Computed values

wurtzite AlN, substitutional Os impurity at the Al site (OsAl), charge +2, spin 1/2, about Cs symmetry, nucleus: Al with 4 N at 1.85 to 1.97 Å, 3.15 Å from the atom with the most spin, mean of 2 alike
functional: HSE
remark: the isotropic part lacks core polarization
principal ²⁷Al hyperfine coupling of smallest magnitude: 10.4 MHz
intermediate-magnitude principal component of A(²⁷Al): 10.8 MHz
largest-magnitude principal value of the ²⁷Al hyperfine tensor: 17.2 MHz

alpha-Al2O3 (space group R-3c), Si–C complex (SiAl–CAl), charge -1, spin 1/2, about C1 symmetry, nucleus: Al with 6 O at 1.81 to 2.07 Å, 2.82 Å from the atom with the most spin
functional: HSE
remark: the isotropic part lacks core polarization
principal ²⁷Al hyperfine coupling of smallest magnitude: 17.6 MHz
intermediate-magnitude principal component of A(²⁷Al): 18.0 MHz
largest-magnitude principal value of the ²⁷Al hyperfine tensor: 22.8 MHz